DFT results

* Ga2PSb [I-42d]: r2SCAN enthalpy of formation -0.34 eV per atom
* HfFeGe [P4/nmm]: PBEsol unit-cell parameter a 3.839 Å, c 6.213 Å, density ρ 11.13 g/cm^3, average nearest-neighbour interatomic distance 2.498 Å, shortest interatomic distance 2.397 Å
* IrNiO4 [P2/c], (001)-oriented surface, film 7.5 angstroms in thickness: PBEsol magnetic moment per atom 0.04 μB per atom
* Pt2CuAl [P4/mmm], In on the Cu site, dopant: In, 12.5%: r2SCAN unit-cell parameter a 3.986 Å, c 3.537 Å, mean dopant-site bond length (CN = 12) 2.789 Å, volume change per atom 2.156 %
* WSTe [R3m], sheet, 4-layer: PET-MAD-S 1.6+D3(BJ) (machine-learned potential) cleavage energy 0.36 J/m^2
* Ca3Ag3As2Sb [P31m], Zn on the Ag site, substituted fraction x = 1/18: rev-vdW-DF2 (remark: doubtful) substitution energy 0.67 eV
* LaNiBi [P63/mmc], In on the Bi site, substituted fraction x = 1/12: HSE06 density of states within about 0.4 eV of the Fermi energy 0.286 states/eV per atom
* NiSnSb2 [P3m1], (11-20)-oriented surface, film 6.1 angstroms in thickness: mBEEF computed bandgap energy 0.00 eV